First-principles data

* Mg2CdZn5O8 (R3m), neutral O vacancy (site 8 of 8), 48-atom cell, from the pure elements: r²SCAN E_f 2.1 eV
* intermetallic CaAu2Zn2Ga2 (R-3m): MS0 D(E) averaged from about 0.4 eV below to about 0.4 eV above EF 0.341 states/eV per atom
* intermetallic Au3Al2 (Pnma), In at the Au position (In_{Au}) (next to 6 Al and 4 Au), 1-in-24 replacement: r²SCAN a 12.33 Å, cell parameter along the b axis 3.609 Å, c 8.049 Å, average distance from the dopant site to its 10 nearest neighbors 2.901 Å, volumetric strain based on volume per atom 1.262 %
* yttrium tantalum nitride YTaN2 (Pnma), (0 1 0) facet, 6.4 Å slab: HSE12s+SOC calculated bandgap energy 0.0 eV